Calculated properties

Formula	Symmetry	Case	Theory	Result
ScMn$_{2}$Ga$_{5}$	I4/mmm, tetragonal	-	r2SCAN meta-GGA	V/N 15.5 Å3/atom
Mn$_{3}$GaVSe$_{8}$	R3m, rhombohedral	-	r2SCAN meta-GGA	u$_{rms}$,∥c(Se, 298 K) 0.110 Å; square root of the mean-square displacement (MSD) of Se along an axis normal to c at 298 K 0.113 Å
Mg2Cd2Te3Se	C2	-	r2SCAN and r2SCAN+rVV10	static ε$_{r}$ 8.6
NiScON	P4/mmm, tetragonal	at T = 300 K	r2SCAN meta-GGA	cubic anharmonic force as a percentage of the harmonic force at classical thermal displacements 15; percent of heat-carrying phonon scattering due to four-phonon processes 16; percentage of lattice thermal conductivity from wave-like tunnelling 1